DFT results

compound  system  method  remark  binding energy of the Ir 4f7/2 photoemission line (zero at the Fermi level, calibrated using one measured line) [eV]  Ir 4f7/2 BE shift from the substrate signal [eV]
bare Ir(111) slab  surface Ir atom (bonded to 9 Ir, and to Ti of the adsorbate; 0.1 Å above the adsorbate-free surface's top heavy atom) beside the adsorbed product of the step Ti(NMe2)4 → Ti(NMe2)3* + NMe2*, adsorbed at an areal density of 0.98/nm²  RPBE ΔSCF on r2SCAN+rVV10 geometries  its lab check passed, but had no case like this; the product may have lower forms  60.41  -0.40